Task: estimate the PBEsol on r2SCAN geometries result for dissolved In in TiSi (Pnma) (rich limits set by the pure elements or spontaneous vacancies, ignoring other compounds) (remark: not checked against measurements).
Answer: equilibrium interstitial diffusion activation energy Q in the Ti-rich limit, measured from its lowest-energy site 7.16 eV and equilibrium interstitial diffusion activation energy Q in the Si-rich limit, measured from its lowest-energy site 5.46 eV

Task: estimate the DFT-r2SCAN result for dissolved Ni in Ti (P63/mmc) (remark: this method missed its lab check).
Answer: equilibrium activation enthalpy of interstitial diffusion, with its most stable site as the zero of energy 1.22 eV

Q: What does DFT-r2SCAN give for solute In atoms in VN (vanadium nitride) (P-6m2) (rich limits from the elemental reference phases or the onset of spontaneous vacancy formation, neglecting secondary compound phases) (remark: not checked against measurements; a structure wasn't relaxed in its final electronic state)?
A: The equilibrium interstitial diffusion activation energy Q in the V-rich limit, measured from its lowest-energy site is 10.83 eV and the equilibrium interstitial diffusion activation energy Q in the N-rich limit, measured from its lowest-energy site is 13.54 eV.

Q: What does DFT-r2SCAN give for solute In atoms in MoSi2 (molybdenum disilicide) (I4/mmm) (rich limits from the elemental reference phases or the onset of spontaneous vacancy formation, neglecting secondary compound phases) (remark: not checked against measurements; may not be converged with the cell's size; a lower, disordered structure isn't counted; this route is in doubt)?
A: The equilibrium interstitial diffusion activation energy Q in the Mo-rich limit, measured from its lowest-energy site is 7.78 eV and the equilibrium interstitial diffusion activation energy Q in the Si-rich limit, measured from its lowest-energy site is 7.07 eV.

Q: What does RPBE on r2SCAN geometries give for solute In atoms in HfN (hafnium nitride) (Fm-3m) (rich limits from the elemental reference phases or the onset of spontaneous vacancy formation, neglecting secondary compound phases) (remark: not checked against measurements)?
A: The equilibrium interstitial diffusion activation energy Q in the Hf-rich limit, measured from its lowest-energy site is 10.86 eV and the equilibrium interstitial diffusion activation energy Q in the N-rich limit, measured from its lowest-energy site is 11.62 eV.

Q: What does optB86b-vdW on r2SCAN geometries give for solute Cr atoms in TiB2 (titanium diboride) (P6/mmm) (rich limits from the elemental reference phases or the onset of spontaneous vacancy formation, neglecting secondary compound phases) (remark: not checked against measurements; may not be converged with the cell's size; this route is in doubt)?
A: The equilibrium interstitial diffusion activation energy Q in the Ti-rich limit, measured from its lowest-energy site is 7.10 eV and the equilibrium interstitial diffusion activation energy Q in the B-rich limit, measured from its lowest-energy site is 10.39 eV.

Task: estimate the optB86b-vdW on r2SCAN geometries result for solute Ge atoms in ZrC (zirconium carbide) (Fm-3m) (rich limits from the elemental reference phases or the onset of spontaneous vacancy formation, neglecting secondary compound phases) (remark: not checked against measurements).
Answer: equilibrium interstitial diffusion activation energy Q in the Zr-rich limit, measured from its lowest-energy site 7.15 eV and equilibrium interstitial diffusion activation energy Q in the C-rich limit, measured from its lowest-energy site 5.97 eV

Task: estimate the RPBE on r2SCAN geometries result for dissolved In in Ta2C (P-3m1) (rich limits set by the pure elements or spontaneous vacancies, ignoring other compounds) (remark: not checked against measurements).
Answer: equilibrium interstitial diffusion activation energy Q in the Ta-rich limit, measured from its lowest-energy site 8.46 eV and equilibrium interstitial diffusion activation energy Q in the C-rich limit, measured from its lowest-energy site 9.45 eV